| compound | space group | system | method | remark | result |
|---|---|---|---|---|---|
| chromium dihydride(100) | I4/mmm, no. 139 | terminated by a half-occupied layer of CrH2 over CrH2 | r2SCAN meta-GGA | - | surface energy 0.89 J/m2 |
| 1T-HfTe2 | P-3m1 | dilute Ni solute | r2SCAN+rVV10 | it replaces Hf; with a chemical potential of -2.89 eV for the replaced atom | ΔH_sol (elemental solute reference) 0.52 eV |
| Cu2InAlTe4 | I-4 | - | r2SCAN+rVV10 | - | calculated minimum direct energy gap 0.99 eV; calculated band gap including spin-orbit coupling 0.81 eV |
| cuspidine (Ca4Si2O7F2) | - | nitrogen on the oxygen site (N_O), reduced coordinates (0.44, 0.23, 0.62), position 4e | r2SCAN with HSE06 band edges | further charges may be stable | emission FWHM at 300 K for electron capture in charge state 0 0.82 eV |
| ScMoO4 | Pbcn | (010) surface, ending in 2 O over Mo, from the bulk band edges | HSE06 hybrid DFT | - | electron affinity 3.97 eV |
| La5 Li5 N12 Si4 | P-4b2, no. 117 | carbon on the nitrogen site (C_N), on the 4g position, fractional coordinates 0.21, 0.71, 0 | r2SCAN with HSE06 band edges | - | number of unpaired electrons in the +1 charge state 2; number of unpaired electrons in the 0 charge state 1; number of unpaired electrons in the -1 charge state 0.00 |
| fluorite-type calcium fluoride | - | interstitial cobalt (Co_i) diffusion, +1 charge state, unpaired electrons: 2 | HSE06 hybrid DFT | - | E_mig for 3D diffusion 1.81 eV |
| tin(II) oxide carbodiimide | Pccn, no. 56 | manganese on the tin site (Mn_Sn) | DD-RSH-CAM | - | transition level ε(0/-1) measured from the VBM 2.15 eV; transition level ε(0/-1) measured down from the CBM 0.33 eV |
| bismuth diselenide | C2/m, no. 12 | oxygen on the selenium site (O_Se), Wyckoff position 4i (0.35, 0, 0.39), at the chemical potential limit that most favours the defect | r2SCAN+rVV10 with HSE06 band edges | - | defect formation enthalpy with the Fermi energy at midgap 0.69 eV |
| wolframite-type MgWO4 | P2/c | (010) surface, ending in 2 O over Mg | r2SCAN meta-GGA | - | calculated forbidden gap width at the crystal surface 3.80 eV |
| Ba4 Mn3 O10(001) | Cmce, no. 64 | terminated by a half-occupied layer of O over BaMnO2, Ba, 2 O, Mn, 2 O, Ba, BaMnO2, 2 O and Mn, from the bulk band edges | r2SCAN+U | - | electron affinity 3.31 eV |
| Ag1 La3(100) | P4/mmm, no. 123 | terminated by a half-occupied layer of La over LaAg | r2SCAN meta-GGA | - | WF 2.88 eV |
| Nb5Sb4 | I4/m | (310) surface, ending in Sb (out of NbSb) over Nb, Sb, Nb (out of NbSb) and Nb | r2SCAN meta-GGA | - | surface energy 1.01 J/m2 |
| Co8 Zn1(301) | I4/mmm, no. 139 | terminated by Co8 Zn1 over Co8 Zn1 | r2SCAN meta-GGA | - | scalar surface stress ½ Tr f (positive if tensile) 2.6 N/m |
| AgInTeS | I212121 | (101) surface, ending in Ag over S, from the bulk band edges | r2SCAN+rVV10 | - | electron affinity 4.87 eV |
| Ga2 Nd1(10-11) | P6/mmm, no. 191 | terminated by Ga over Nd | r2SCAN meta-GGA | - | WF 3.88 eV |